Compound, Space group, Case, Functional, Remark, Result
the gas-phase reaction TiCl3(OH) → TiCl3 + OH, -, -, a collision-limit estimate on PBE0-D3(BJ), not checked against measurements, common logarithm of an upper bound on the high-pressure-limit rate constant in s⁻¹ at 200 °C -28.4; common logarithm of an upper bound on the high-pressure-limit rate constant in s⁻¹ at 300 °C -20.5; common logarithm of an upper bound on the high-pressure-limit rate constant in s⁻¹ at 400 °C -15.0
amorphous indium gallium zinc oxide with an atomic ratio of In:Ga:Zn = 5:1:6, -, "O atom (neighbours Zn at 1.87 Å (which has 4 O), Zn at 1.87 Å (4 O), Zn at 1.93 Å (4 O)), quenched, defect-free, sample ID 3, 1 eV broadening applied, energy calibrant: measured ZnO peak", r2SCAN with a full core hole, not checked against measurements; a learned potential made the glass, "O K-edge σ_abs at peak 1 of 3 0.94 Mb; σ_peak (O K-edge, 2nd of 3 peaks) 0.50 Mb; absolute height of the 3rd of 3 oxygen K-edge absorption peaks 0.46 Mb"
zirconium (Zr), P6₃/mmc, "vacancy-mediated zirconium self-diffusion, host-atom diffusion", PBEsol on r2SCAN geometries, -, Q with thermal equilibrium vacancies 2.67 eV
free-standing (001) slab of polar orthorhombic (Pca21) HfO₂ with 6 cation layers, -, "[001] polar axis, 1×2 in-plane cell, 2 × (OH⁻ added to the positive side, H⁺ to the negative side), 2 × Hf→Nd substitution and 1 × O vacancy in each 52 Å² cell, dopants at mid-thickness", LDA on r2SCAN+rVV10 geometries, not checked against measurements; the doped film is only metastable, solution energy (taking up hexagonal Nd2O3 and giving off monoclinic HfO2) -0.096 eV per Nd
gaseous WH2F, -, name: fluorodihydridotungsten, ωB97M-V//ωB97X-D3(BJ), -, "W 5d character of the excess-electron orbital in the relaxed anion 74 %; H 1s character of the excess-electron orbital in the relaxed anion 9 %; W 6s character of the excess-electron orbital in the relaxed anion 9 %; proportion of the added electron's orbital lying outside the occupied shells of the free atoms at the optimized anion geometry 5 %; r_rms (added-electron orbital, anion at its optimized geometry) 1.6 Å"
amorphous Al2O3 with 7.2 OH per nm², -, "reaction O-H* + Mo(NtBu)2(NMe2)2 → O-Mo(NtBu)2(NMe2)* + HNMe2 (Mo(NtBu)2(NMe2)2 = bis(tert-butylimido)bis(dimethylamido)molybdenum) at a full inhibitor layer of ethanol (bound by EtOH + OH* → C2H5O* + H2O; 5.4 per nm²), 1.11 nm² cell", rev-vdW-DF2//r2SCAN+rVV10, "not checked against measurements; a surface atom is drawn up, over an unknown barrier; an unconfirmed saddle; one patch of a glass that a learned potential made; the slab has a lower form", "transition-state energy relative to the separated reactants 2.03 eV; inhibitor-induced shift in transition-state energy (inhibited minus uninhibited surface, each at its best site) 2.92 eV"
Pt₃Ti, Pm3̄m, (111) coherent twin boundary, RPBE on r2SCAN geometries, not checked against measurements, fault energy per unit area -42.0 mJ/m²
gas-phase reaction Zn(C2H5)Br → Zn(C2H5) + Br, -, -, ωB97M-V//PBE0-D3(BJ), not checked against measurements, ΔH_rxn at 298 K 390.2 kJ mol⁻¹
rutile TiO2 with 1 Sn for Ti in 8 formula units, -, "(001) film at 0% biaxial strain, space group C2/m", r2SCAN+rVV10, not checked against measurements, mean bond distance around Ti 1.955 Å; shortest nearest-neighbour bond length at Ti sites 1.901 Å; effective coordination number of Ti 5.9; maximum deviation of titanium from its ideal crystallographic position 0.10 Å; mean bond distance around Sn 2.042 Å; shortest nearest-neighbour bond length at Sn sites 2.031 Å
BF3 adsorbed on bare monoclinic HfO2(-111), -, "coverage 0.76 per nm², intact", HSE06-D3//r2SCAN+rVV10, not checked against measurements, adsorption energy E_ads (negative = exothermic) -2.43 eV
(101)-oriented alpha-cristobalite SiO₂ with 4.9 surface NH₂ sites per nm², -, "band of the bend of NH bonded to Hf and Si (one mode per cell) at the reacting site after the step N-H* + Hf(NEtMe)4 → N-Hf(NEtMe)3* + HNEtMe, cell area 1.6 nm²", PBEsol, such values missed their lab check in r2SCAN+rVV10; one of several forms of this termination; the product may have lower forms, harmonic normal-mode frequency 1010 1/cm
one Cd atom on free-standing monolayer h-BN with a six-atom hole (one ring) whose 6 rim atoms each carry one H, -, "where it lands, in a periodic sheet of 72 atoms", HSE06+rVV10 on r2SCAN+rVV10 geometries, -, "top filled electronic level, measured from the vacuum level on the side where the atom sits -5.91 eV; energy of the lowest unoccupied state referenced to the atom-side vacuum level -1.31 eV"
"Ru(0001)-p(2×2)-O (θ = 1/4, hcp sites)", -, "C atom (in C6H6, which has no bond to the surface; bonded to H and 2 C; one of 6 alike) of reacted Mo(C6H6)2 (split into C6H6Mo (on O and Ru) and C6H6 (with no bond to the surface)), coverage = 0.99/nm2", r2SCAN ΔSCF on r2SCAN+rVV10 geometries, not checked against measurements; other products may be lower, "initial-state part of the C 1s shift (relative to C bonded to H, 2 C and Mo in gaseous Mo(C6H6)2, after adding the adsorbate-free surface's work function) 1.02 eV"
wurtzite CdSe, P63mc, P on Cd's site, r2SCAN+rVV10, -, "Q_Bader(P), q = +3 0.57 e; Q_Bader(P), q = +2 0.50 e; Q_Bader(P), q = +1 0.42 e; Q_Bader(P), q = 0 0.32 e"
the reaction H2* → 2 H* on Si-terminated tetragonal MoSi2(112) precovered with 14.5 O per nm², -, 1.24 nm² cell, RPBE//rev-vdW-DF2, the surface itself rearranges; the layer has a lower arrangement that the search missed; may include a further rebuilding of the surface, "activation energy (Ea) relative to the adsorbed reactant state 1.38 eV; Ea of the reverse step, with the products adsorbed apart as the reference 2.34 eV"
amorphous indium gallium zinc oxide with an atomic ratio of In:Ga:Zn = 4:2:3, -, "Ga atom (with a share of the trapped electrons; neighbours O at 1.84, 1.90 and 2.01 Å; nearest metal Zn at 2.54 Å; 1.53 Å from the defect) at an O vacancy (charge 0; the missing O was bonded to 1 In, 1 Ga and 1 Zn; nearest metals Ga at 1.5 Å, Zn at 1.6 Å, In at 2.1 Å, In at 3.2 Å and In at 3.4 Å)", LAK ΔSCF on r2SCAN geometries, not checked against measurements; a learned potential made the glass, Ga 2p XPS binding energy shift vs. the mean over Ga atoms in the defect-free film -0.20 eV
pristine (001) facet of C54-type TiSi₂, -, "surface Ti atom (bonded to 7 Si, and to C of the adsorbate; 0.1 Å above the adsorbate-free surface's top heavy atom) beside intact adsorbed AlMe3, coverage = 0.64/nm2", PBEsol ΔSCF on r2SCAN+rVV10 geometries, "its lab check passed, but had no case like this; the thin slab distorts; the surface is metastable, as it has a lower form; a bond of the surface opens", binding energy offset of the titanium 2p3/2 photoemission peak from the substrate's own peak 0.67 eV
the gas-phase dissociation BH3(AsH3) → BH2(AsH3) + H, -, -, ωB97M-V//ωB97X-D3(BJ), not checked against measurements, bond dissociation energy at 0 K 4.10 eV
B-O bond cleavage in [B(OH)₃-OH]⁻ by HF in aqueous solution, -, "3 additional explicit water molecules, 1 M etchant, dissociative pathway", B3LYP-D4/C-PCM, this method missed its lab check, ΔG at 25 °C from the lower to the upper of the two points defining the ωB97M-V barrier 33.2 kJ mol⁻¹
surface reaction CH₂CNHC_ads → CH₂CNC_ads + H_ads on single-crystal Co(0001), -, -, harmonic transition-state theory on optB88-vdW//rev-vdW-DF2, the same calculation in rev-vdW-DF2 missed its lab check on barriers, "log10(kf/s⁻¹) at 200 °C 2.2; log10(kf/s⁻¹) at 300 °C 4.2; log10(kf/s⁻¹) at 400 °C 5.5; log10 kb (s⁻¹ per site, unit coverages) at 300 °C 2.9"
InGaZnO₄ quenched into the amorphous state at 270 K ps⁻¹, -, "O atom (bonded to 2 In and 1 Zn; 2.88 Å from the defect) at an O vacancy (charge 0; the missing O was bonded to 2 In and 1 Ga; nearest metals In at 1.7 Å, In at 1.8 Å, Ga at 2.4 Å, Ga at 3.5 Å and In at 3.7 Å)", r2SCAN, not checked against measurements; a learned potential made the glass; includes a lasting rearrangement of the glass; with the core hole its sign may differ, O 1s BE shift (initial state only) vs. mean O BE of the defect-free film -0.32 eV; initial-state O 1s core-level binding energy shift relative to the same atom in the defect-free structure 0.07 eV
the reaction Ti(CH3CH(CH3)O)2* → Ti(CH3CH(CH3)O)* + CH3CH(CH3)O* on N/Ti-terminated TiN(100), -, -, optB88-vdW//rev-vdW-DF2, the same calculation in rev-vdW-DF2 missed its lab check, activation energy (Ea) relative to the adsorbed reactant state 2.09 eV
gas-phase dissociative electron attachment e⁻ + SiH2Me2 → SiH2Me⁻ + CH3, -, -, CCSD(T)//ωB97X-D3(BJ), not checked against measurements, thermodynamic energy threshold E_thr at 0 K 2.69 eV
amorphous In-Ga-Zn oxide (In:Ga:Zn = 2:1:1), -, "O atom (neighbours Zn at 1.87 Å (which has 4 O), In at 2.16 Å (6 O), In at 2.25 Å (5 O), In at 2.26 Å (5 O); 2.75 Å from the defect) at an O vacancy (charge +2; the missing O was bonded to 3 In and 1 Zn; nearest metals In at 2.2 Å, In at 2.2 Å, In at 2.4 Å, Zn at 2.9 Å and In at 3.6 Å)", HSE06 on r2SCAN geometries, such values missed their lab check; a learned potential made the glass; includes a lasting rearrangement of the glass, C_Q (e²qQ/h) of ¹⁷O 0.39 MHz; asymmetry parameter of the nuclear quadrupole interaction 0.81